Computed values

Q: What does hybrid DFT (HSE06) give for near-interface oxygen vacancy in a-SiO2/a-InGaZnO4, structural model 2 (2-coordinated site (all Si) in amorphous SiO2, 4.4 Å away from interface 2) (remark: one site in one model; shallow levels aren't counted)?
A: The stable charge with the Fermi level at the VBM of amorphous InGaZnO4 is 2 e and the stable charge with the Fermi level at the CBM of amorphous InGaZnO4 is 0.00 e.